First-principles data

r²SCAN run on orthorhombic BaNiAs2 in Cmcm, No. 63 finished: reflectance at 450 nm = 38 %, reflectance at 550 nm = 42 %, reflectance at 633 nm = 48 %, reflectance at 650 nm = 49 %
r²SCAN run on SrMgIn6 in P4/mmm finished: reflectance at 450 nm = 70 %, reflectance at 550 nm = 70 %, reflectance at 633 nm = 69 %, reflectance at 650 nm = 69 %
r²SCAN run on rhombohedral Mg4Pd2Pt in R-3m, No. 166 finished: reflectance at 450 nm = 60 %, reflectance at 550 nm = 64 %, reflectance at 633 nm = 69 %, reflectance at 650 nm = 71 %
r2SCAN+rVV10 run on Ag3Bi3SnSe8 in R-3m finished: reflectance at 450 nm = 60 %, reflectance at 550 nm = 55 %, reflectance at 633 nm = 51 %, reflectance at 650 nm = 50 %